* the reaction CHCHCHCHC* → CCHCHCHC* + H* on Co(0001): optB88-vdW//rev-vdW-DF2 (remark: the same calculation in rev-vdW-DF2 missed its lab check) activation energy from the adsorbed reactant 0.25 eV
* breaking of the Si-N bond by HF2⁻(aq) in SiN_x modeled as the cluster Si(NH2)2F-NHSiH3, 1 further explicit water, etchant at 1 mol/L, associative path: LC-ωPBE-D3(BJ)/SMD//B3LYP-D4 (remark: this method missed its lab check; probably overstates the barrier, as another protonated group would leave first; with so few waters the separated reactants lie too high, so the etchant seems too reactive; ωB97M-V's Si-N barriers are far below those from measured etch rates) largest free energy barrier at 25 °C measured from the reactants or any preceding minimum 49.7 kJ mol⁻¹, log10 of the Eyring rate constant per bond (s⁻¹) at 25 °C and 1 M etchant 4.1
* wurtzite AlN with Si on 8.33% of the cation sites and C on 8.33% of the anion sites, stress-free, one quasi-random Al44Si4C4N44 cell: DFT-PBEsol longitudinal sound velocity v33^D 10.83 km/s
* 3C-silicon carbide, tungsten atom occupying a carbon lattice site, charge +4, W relaxed off the site, like an interstitial beside a vacancy: DFT (r2SCAN) length of each of the 3 shortest W–C contacts, counting neighbors of W and of its unrelaxed position 2.06 Å, W–C stretching force constant for the 3 nearest C atoms among the neighbors of W and of its initial site 13.4 eV/Å², length of each of the 3 shortest W–Si contacts, counting neighbors of W and of its unrelaxed position 2.33 Å, W–Si stretching force constant for the 3 nearest Si atoms among the neighbors of W and of its initial site 16.9 eV/Å², W–Si distance (4th nearest Si among the neighbors of W and of its original site) 3.42 Å, stretching constant k(W–Si) for the 4th nearest Si among atoms neighboring W or its starting site -2.2 eV/Å²
* HfO2:(Si,Sn) in the polar Pca2₁ phase, on 3.12% and 3.12% of cation sites respectively, stress-free, one quasi-random Hf30SiSnO64 cell, single domain, axis 1 the long one and 3 along the polarization as counted from fluorite: DFT-PBEsol (remark: not checked against measurements) elastic modulus C11 320 GPa, elastic modulus C22 378 GPa, elastic modulus C33 379 GPa, elastic modulus C23 128 GPa, elastic modulus C13 95 GPa, elastic modulus C12 122 GPa
* a free-standing (-111) film of 5 cation layers cut from monoclinic (P21/c) HfO2, at +3% biaxial strain, bare: r²SCAN+rVV10 (remark: not checked against measurements; the k-mesh can miss a band edge) χ (bulk CBM, two-surface average) 2.47 eV
* tungsten (W) [Pm-3n, No. 223], one fluorine atom captured by a single vacancy, the lowest of the inequivalent W sites, vacancies in equilibrium, under 1 bar each of HF and H2, if no compound forms: r²SCAN+rVV10 on rescaled r²SCAN geometries (remark: not checked against measurements) common logarithm of the equilibrium F-to-host atom ratio in solid solution at 100 °C -74.3, common logarithm of the equilibrium F-to-host atom ratio in solid solution at 400 °C -42.9, common logarithm of the equilibrium F-to-host atom ratio in solid solution at 800 °C -28.2
* barium–rhenium neutral-atom pair in isolation, lowest electronic state found, head-on collision, by centre-of-mass energy: scalar-relativistic r²SCAN (remark: not checked against measurements) r_min at 300 eV 1.014 Å, r_min at 1000 eV 0.762 Å, r_min at 3000 eV 0.562 Å
* amorphous 10:1:1 indium-gallium-zinc oxide, O atom (bonded to 3 In and 1 Zn; 3.27 Å from the defect) at an O vacancy holding one H (charge +1; as H on metal; the missing O was bonded to 3 In; nearest metals In at 2.1 Å, In at 2.3 Å, In at 2.4 Å, In at 2.9 Å and Zn at 3.2 Å): DFT (r2SCAN) (remark: such values missed their lab check; a learned potential made the glass) ¹⁷O quadrupole coupling constant (C_Q) -2.89 MHz, quadrupole asymmetry parameter η 0.53
* hydrogen-passivated Si0.5Ge0.5(100)-2×1 surface (one H on each dimer atom), Cl atom (in Cl2Si; bonded to Si; one of 2 alike) of reacted SiCl2 (inserted into a surface Ge-Si bond), coverage 0.82 per nm²: r²SCAN ΔSCF on r²SCAN+rVV10 geometries (remark: not checked against measurements; one random arrangement of the alloy; other products may be lower) Cl 2p3/2 binding energy shift relative to Cl bonded to Si in gas-phase SiCl2 -2.04 eV, initial-state contribution to the Cl 2p3/2 core-level shift relative to Cl bonded to Si in gas-phase SiCl2 -0.26 eV, electronic relaxation part of the chlorine 2p3/2 XPS shift, referenced to Cl attached to Si in SiCl2 vapour -1.78 eV
* V_O + H near the interface of a-Al2O3 on a-InGa3Zn2O8, 2.0 Å into the amorphous Al2O3 from interface 1: hybrid DFT (HSE06) (remark: one site in one model; includes a wider rearrangement of the stack; an unsure charge correction; a lower structure may be missing; the passivant doesn't stay bonded at the defect; not checked against measurements) H binding energy with EF at the valence band edge of a-InGa3Zn2O8 (free-atom reference, positive = bound) 6.40 eV, binding energy Eb referenced to an isolated H atom, positive for a bound state, for the Fermi level at the middle of the amorphous InGa3Zn2O8 band gap 4.96 eV, energy gain on capture of a free H atom (positive if bound), Fermi level at the a-InGa3Zn2O8 conduction band minimum 3.53 eV
* low quartz (silica), nitrogen–fluorine defect pair (N_O–F_i), charge +1, spin 1/2, about C1 symmetry, nucleus: Si with 3 O at 1.58 Å and 1 N at 1.84 Å, 1.84 Å from the atom with the most spin: PBEsol on HSE06 geometries net spin within the atom's Voronoi cell -0.004 electrons
* diamond cubic Si [Fd-3m], Al on Si's site next to a vacancy of Si, net spin 0 μB at charge +1 and 1 μB at charge 0: DD-r²SCAN (+/0) level relative to the valence band maximum 0.18 eV, (+/0) level's depth below the conduction band minimum 0.97 eV
* the gas-phase dissociation SiMeEt⁺ → SiMe⁺ + C2H5: ωB97M-V//ωB97X-D3(BJ) (remark: not checked against measurements) D(0 K) 2.19 eV
* near-interface H interstitial in nitrided SiO2/4H-SiC on the polar faces, 3.5 Å into the amorphous SiO2 from interface 1, the Si face, (0001), of 4H-SiC against nitrided SiO2, bonded to 1 C at charge +1, bonded to 1 Si at charge -1: TASK (remark: one site in one model; its depth differs with its charge; the same calculation in HSE06 missed its lab check) (+1/-1) charge transition level above the VBM of 4H-SiC 2.32 eV
* (111) CaF2 surface, reaction Ca* + 2 F* + 2 Hacac(g) → Ca vacancy + Ca(acac)2(g) + 2 HF(g) at a top Ca atom (originally bonded to 7 F), 1.52 nm² cell: r²SCAN+rVV10 (remark: this method missed its lab check on which materials etch) overall reaction energy per removed atom 5.39 eV
* reaction Ru(CH2CHCH2)2(cod)(g) + 14 O2(g) → Ru(s) + 14 CO2(g) + 11 H2(g), cod: 1,5-cyclooctadiene: rev-vdW-DF2 (remark: this method missed its lab check, putting depositions too far uphill) reaction energy from total electronic energies -54.74 eV, Gibbs free energy change at 200 °C for gaseous reactants and products each at 1 bar -62.20 eV, Gibbs free energy change at 300 °C for gaseous reactants and products each at 1 bar -63.41 eV, Gibbs free energy change at 400 °C for gaseous reactants and products each at 1 bar -64.66 eV
* pristine Cu2O(111), ordered monolayer of the carboxylic acid C5H10O2 (R-COOH → RCOO* + H*, R = butyl, H* on a surface anion): optB88-vdW on rev-vdW-DF2 geometries (remark: not checked against measurements; a non-stoichiometric surface may be more stable; a small difference, which magnifies errors; at one density or more, not every molecule is bonded to the surface; at one density or more, protons moved, so the layer isn't quite the equation's product; at one density or more, includes a rearrangement of the surface) energy change per molecule added on taking the packing density from 3.23 to 4.84 per nm² (negative if energy is released) -1.3 eV
* the gas-phase dissociation CF3CH=CHCF3⁻ → CF3CHCHCF2 + F⁻, parent molecule: (E)-1,1,1,4,4,4-hexafluoro-2-butene: ωB97M-V//ωB97X-D3(BJ) (remark: not checked against measurements) D(0 K) 1.97 eV
* amorphous 1:4:1 indium-gallium-zinc oxide, Ga atom (bonded to 4 O at 1.81 to 1.90 Å), defect-free, quenched sample 1: LAK on r²SCAN geometries (remark: such values missed their lab check; a learned potential made the glass) ⁷¹Ga quadrupolar coupling constant C_Q 15.5 MHz
* wurtzite beryllium oxide, fluorine–vacancy defect pair (F_O–V_O), charge +1: DFT (r2SCAN) (remark: such values missed their lab check) initial-state O 1s core-level binding-energy shift relative to the perfect crystal, averaged over 4 atoms 2.3 Å from the defect center 0.80 eV, initial-state O 1s BE shift vs. pristine bulk (one atom, 3.3 Å from defect center) 0.70 eV, initial-state O 1s BE shift vs. pristine bulk (one atom, 3.4 Å from defect center) 0.78 eV, initial-state O 1s core-level binding-energy shift relative to the perfect crystal, averaged over 2 atoms 3.8 Å from the defect center 0.69 eV
* hafnium silicate (HfSiO4) [I41/amd, No. 141], hafnium vacancy, net spin 1 μB at charge -3 and 0 μB at charge -4: DFT (r2SCAN) (remark: one charge is never the lowest (negative U); less sure for a partly filled level; a real capture probably passes through an excited state; such barriers missed their lab check, and real ones can be far lower) hole capture barrier from Marcus theory (initial charge state -4) 0.27 eV
* organosilicate glass (SiCOH) with one methyl group to each Si (modelled as Si22C22O33H66), one Ar atom, at one cell's bottleneck, centred 1.78 Å from the nearest atom of the undisturbed glass, closest contact Ar to H 2.56 Å: r²SCAN+rVV10 (remark: not checked against measurements; the glass is a bond-switching model) permeation activation energy EP (maximum along the most favorable pathway through the glass, measured from the free gas) 0.44 eV, ETS − E_min for diffusion (TS: highest point of the easiest path through the glass, min: lowest-energy site) 0.59 eV, zero-point energy correction to the permeation barrier 0.02 eV
* wurtzite GaN with Sc on 33.3% of the cation sites, (0001) film at -3% biaxial strain, one quasi-random Ga32Sc16N48 cell, uniform polarization reversal through the layered hexagonal structure: r²SCAN+rVV10 (remark: not checked against measurements) transition-state energy for polarization switching, relative to the initial polar state 511.6 meV per formula unit, ΔE(reversed − initial), same dopant site occupancy 1.0 meV per formula unit
* P42/nmc tetragonal HfO2 containing 6.25% titanium on the metal sites, clamped to the polar phase's (001) plane at -1% biaxial strain, in its own lowest orientation, one quasi-random Hf30Ti2O64 cell: DFT (r2SCAN) (remark: not checked against measurements; the tetragonal cell is distorted, and is tetragonal only on average) mean optical dielectric constant 4.79
* amorphous InGaZnO4 quenched at 270 K/ps, O atom (neighbours Ga at 1.86 Å (which has 4 O), In at 2.16 Å (5 O), Zn at 2.18 Å (4 O), In at 2.18 Å (4 O); 2.62 Å from the defect) at an O vacancy holding one H (charge +1; as H on metal; the missing O was bonded to 2 In and 1 Zn; nearest metals Zn at 1.9 Å, In at 2.1 Å, In at 2.3 Å, Ga at 3.2 Å and Ga at 3.3 Å): LAK on r²SCAN geometries (remark: such values missed their lab check; a learned potential made the glass) ¹⁷O quadrupole coupling constant (C_Q) 2.81 MHz, quadrupole asymmetry parameter η 0.53
* BaNi12B6 [R-3m, No. 166], r2SCAN structure: r²SCAN + Boltzmann transport with a constant mean free path (remark: this method missed its lab check; the bands' parts of the mean Hall coefficient nearly cancel, so unequal scattering could change even its sign) nH(295 K) from the magnitude of the mean Hall coefficient 6.57 ×10²² cm⁻³, Hall mobility per nm of mean free path at 295 K 0.601 cm² V⁻¹ s⁻¹
* clean Si(001)-2×1 terminated by a monolayer of Sb, reaction As (adatom) + Sb (top layer) → As (top layer) + Sb (adatom) (incorporation of an adatom), 2.36 nm² cell: RPBE//r²SCAN+rVV10 (remark: not checked against measurements) incorporation energy E_inc, negative for favourable incorporation -0.49 eV
* lone Ru adatom on 1.5% biaxially compressed Rh(111): transition-state theory on PBEsol (remark: not checked against measurements) rate constant k_hop(25 °C) per path, easiest direction 2e+09 s⁻¹, rate constant k_hop(100 °C) per path, easiest direction 8.3e+09 s⁻¹, rate constant k_hop(250 °C) per path, easiest direction 4.2e+10 s⁻¹, rate constant k_hop(400 °C) per path, easiest direction 1e+11 s⁻¹
* polar o-phase (Pca21) ZrO2 (101) film with 8 layers of metal ions and vacuum on both sides, polar axis c, with 4 H2O taken up on each face per 37 Å² cell: LDA on r²SCAN+rVV10 geometries (remark: the same calculation in r2SCAN+rVV10 missed its lab check; includes the effect of the field from its faces' net charge; it may have no barrier to the lower form; only metastable) reaction energy per H2O taken up by the bare film (negative if exothermic) -1.636 eV
* β-Si3N4(0001) surface with 6.0 NH2 and 6.0 NH groups per nm², intact adsorbed TiI4, coverage 0.67 per nm²: r²SCAN on r²SCAN+rVV10 geometries (remark: a bond of the surface opens) change in vacuum level on adsorption (after minus before) 2.17 eV
* AlCl3 adsorbed on the Al/Ir termination of IrAl(110): optB88-vdW//rev-vdW-DF2 (remark: the same calculation in rev-vdW-DF2 missed its lab check on binding energies) G_ads (harmonic), 10 Pa, 200 °C -0.81 eV, G_ads (harmonic), 10 Pa, 300 °C -0.55 eV, G_ads (harmonic), 10 Pa, 400 °C -0.31 eV